DFT results

Compound & Functional & Result \\
\hline
In$_{0.5}$Al$_{0.0625}$Ga$_{0.4375}$As/Al$_{0.625}$Ga$_{0.375}$As$_{0.3125}$Sb$_{0.6875}$ heterojunction on a (001) InP substrate & HSE06 with spin–orbit coupling & conduction band discontinuity ΔE$_c$ (positive if higher in Al$_{0.625}$Ga$_{0.375}$As$_{0.3125}$Sb$_{0.6875}$) 0.912 eV; valence band discontinuity ΔE$_v$ (positive if higher in In$_{0.5}$Al$_{0.0625}$Ga$_{0.4375}$As) -0.375 eV; calculated bandgap of In$_{0.5}$Al$_{0.0625}$Ga$_{0.4375}$As 0.742 eV; calculated bandgap of Al$_{0.625}$Ga$_{0.375}$As$_{0.3125}$Sb$_{0.6875}$ 1.28 eV \\
InGaAs (In fraction 0.375)/InAsP (P fraction 0.875) heterojunction on a (001) In$_{0.375}$Ga$_{0.625}$As substrate & HSE06 with spin–orbit coupling & conduction band discontinuity ΔE$_c$ (positive if higher in InAs$_{0.125}$P$_{0.875}$) 0.194 eV; valence band discontinuity ΔE$_v$ (positive if higher in In$_{0.375}$Ga$_{0.625}$As) 0.312 eV; calculated bandgap of In$_{0.375}$Ga$_{0.625}$As 0.743 eV; calculated bandgap of InAs$_{0.125}$P$_{0.875}$ 1.25 eV \\
In0.5625Ga0.4375As/In0.5Al0.5As on InP(001) & HSE06 with spin–orbit coupling & conduction band discontinuity ΔE$_c$ (positive if higher in In$_{0.5}$Al$_{0.5}$As) 0.534 eV; valence band discontinuity ΔE$_v$ (positive if higher in In$_{0.5625}$Ga$_{0.4375}$As) 0.294 eV; calculated bandgap of In$_{0.5625}$Ga$_{0.4375}$As 0.601 eV; calculated bandgap of In$_{0.5}$Al$_{0.5}$As 1.43 eV \\
β-Ga$_2$O$_3$/β-AlIn$_{0.25}$Ga$_{0.75}$O$_3$ heterojunction on a ($\bar{2}$01) β-Ga$_2$O$_3$ substrate & a dielectric-dependent hybrid with spin–orbit coupling & conduction band discontinuity ΔE$_c$ (positive if higher in β-AlIn$_{0.25}$Ga$_{0.75}$O$_3$) 0.657 eV; calculated bandgap of β-Ga$_2$O$_3$ 5.05 eV; calculated bandgap of β-AlIn$_{0.25}$Ga$_{0.75}$O$_3$ 5.75 eV \\